First-principles data

Formula  Case  Functional  Remark  Thermochemical threshold Eth(0 K) [eV]
gas-phase electron–VI3 collision process yielding the VI2⁺ fragment ion, a neutral I atom and 2 free electrons  -  CCSD(T)//ωB97X-D3(BJ)  not checked against measurements; some of this molecule's thresholds have a large triples correction; includes a large, rough spin-orbit shift; spin-contaminated  10.62
the gas-phase ion-pair formation e⁻ + PF2Cl → PF2⁺ + Cl⁻ + e⁻  -  PBE0-D3(BJ)//ωB97X-D3(BJ)  not checked against measurements  9.15
gas-phase ion-pair formation e⁻ + GaMe(OEt) → Ga(OEt)⁺ + CH3⁻ + e⁻  -  B2GP-PLYP-D3(BJ)//ωB97X-D3(BJ)  not checked against measurements  9.87
the gas-phase dissociative electron attachment e⁻ + SiCl(OH)3 → SiCl(OH)2⁻ + OH  -  PBE0-D3(BJ)//ωB97X-D3(BJ)  not checked against measurements  3.62
gas-phase electron-impact dissociative ionization BF(OH2) + e⁻ → F⁺ + B(OH2) + 2e⁻  -  r²SCAN-D4//ωB97X-D3(BJ)  not checked against measurements; the neutral has a lower form  24.94
gas-phase dissociative ionization e⁻ + HfCp(OMe) → Hf(OMe) + Cp⁺ + 2 e⁻  -  ωB97M-V//ωB97X-D3(BJ)  not checked against measurements; spin-contaminated  12.63
reaction SiF(OSiH3)(g) + e⁻ → SiF⁺(g) + SiH3O(g) + 2e⁻  -  CCSD(T)//ωB97X-D3(BJ)  not checked against measurements  13.10
the gas-phase dissociative ionization e⁻ + RuO2Br2 → RuOBr2 + O⁺ + 2 e⁻  -  B2GP-PLYP-D3(BJ)//ωB97X-D3(BJ)  not checked against measurements; a ground state's spin is unsure  17.95
gas-phase dissociative ionization e⁻ + AcOEt → CH3CH2OCO⁺ + CH3 + 2 e⁻  parent molecule: ethyl acetate  r²SCAN-D4//ωB97X-D3(BJ)  -  10.75
gas-phase dissociative ionization e⁻ + nPrCOOH → CH3CH2CH2CO⁺ + OH + 2 e⁻  parent molecule: butyric acid  B2GP-PLYP-D3(BJ)//ωB97X-D3(BJ)  this method's mean absolute error is over its lab check's limit  11.15
gas-phase dissociative electron attachment e⁻ + SbH2(NEtMe) → SbH2 + NEtMe⁻  -  PBE0-D3(BJ)//ωB97X-D3(BJ)  not checked against measurements  1.41
the gas-phase dissociative electron attachment e⁻ + GaH2I → GaHI⁻ + H  -  r²SCAN-D4//ωB97X-D3(BJ)  not checked against measurements  1.07
dissociative electron ionization of gaseous SnO(OH)2 to OH, rearranged SnO(OH)⁺ and 2e⁻  -  r²SCAN-D4//ωB97X-D3(BJ)  not checked against measurements  11.77
gas-phase dissociative ionization e⁻ + CF3C≡CH → CF3CC + H⁺ + 2 e⁻  parent molecule: 3,3,3-trifluoropropyne  r²SCAN-D4//ωB97X-D3(BJ)  -  19.22
gas-phase dissociative electron attachment e⁻ + n-C3F7OCF=CF2 → CF2OCFCF2 + C2F5⁻  parent molecule: perfluoro(propyl vinyl ether)  r²SCAN-D4//ωB97X-D3(BJ)  not checked against measurements  1.91
gas-phase dissociative electron attachment e⁻ + Ge(OMe) → Ge⁻ + OCH3  -  PBE0-D3(BJ)//ωB97X-D3(BJ)  not checked against measurements  2.23